Calculated properties

* (112̄) Ba₂Pd₃PtTl₂In₂ surface in #6: RPBE adsorption energy of HCOO by RPBE -1.63 eV